- SnSe (tin monoselenide), freestanding sheet, ε_biax = -2% in plane: HSE06@PBE ionization potential (IP) 4.08 eV
- Hg3SSe2 [I-4m2, No. 119]: PBE isotropic shear modulus μ (Hill approximation) 13.95 GPa, Hill Young's modulus EH 37.93 GPa, C11 69.40 GPa, C12 25.98 GPa, C13 39.91 GPa, C33 54.69 GPa
- SnGe3Si8 [P3m1], +2.4% biaxial strain in the (0001) plane, other dimensions held: r2SCAN (remark: doubtful: so small a gap may close between the k-points) theoretical energy band gap 0.03 eV
- V2MoReS8, sheet, +1.5% uniaxial strain in its plane, at right angles to a shortest lattice vector: PBE in-plane lateral strain -0.328 %
- PtS2 (platinum(IV) sulfide), freestanding sheet: AM05 ionization potential (IP) 6.25 eV
- Lu2ScInN4 [I-4m2], -1.5% biaxial strain in the (110) plane: MACE-MPA-0 (machine-learned potential) volume per atom 12.4 Å^3/atom
- CuGe2Pb3O6 [P4mm]: HSE06 (remark: doubtful: a missing or small moment may come from starting with too little spin, or none) maximum site-projected spin moment 0.000 μ_B
- CdGeO3 (cadmium metagermanate) [R-3c, No. 167], -2% biaxial strain parallel to (0001): WC effective mass of electrons 0.19 m_0